Simulation summary

NbNiCo₂ (space group P4/mmm, No. 123), keeping the NbRhCo₂ lattice | DFT-r2SCAN | total magnetic moment per atom: 0.22 μB/atom
Co₅O₈ (space group F4̄3m, No. 216) | DFT-r2SCAN | total magnetic moment per atom: 0.15 μB/atom
Fe2PCl (space group P4mm), +1% uniaxial strain along [110] | DFT (LDA) | total magnetic moment per atom: 1.05 μB/atom
B1 erbium arsenide | WC (remark: not the ground state) | total magnetic moment per atom: 1.37 μB/atom